Computed values

We ran self-consistent phonons (a learned potential corrected by PBEsol, on DFT's structure as the potential relaxed it when warm) on ScZrN2 [P4/mmm] (temperature: 300) and found that its lowest static phonon frequency in the superlattice at 300 K (SCPH, PBEsol-corrected potential) is 122 1/cm, its static ω_min of the cell-doubling modes (SCPH, 300 K, PBEsol-corrected potential) is 146 1/cm, its lowest optical phonon frequency at Γ in the static limit at 300 K from SCPH with a PBEsol-corrected interatomic potential is 244 1/cm, its 300 K anharmonicity metric σ computed by SCPH with a machine-learned force field corrected to PBEsol is 0.15, its V(300 K) from SCPH with a PBEsol-corrected MLIP is 11.55 Å^3/atom and its SCPH phonon free energy at 300 K using a machine-learned potential corrected to PBEsol is 47.8 meV per atom.